Simulation summary

ErMgGa3 (I-4m2, #119) | DFT-r2SCAN | average volume per atom 19.3 Å^3/atom
LiAlTe2 (lithium aluminum telluride) (P3m1, #156) | r2SCAN+D4 | average volume per atom 29.6 Å^3/atom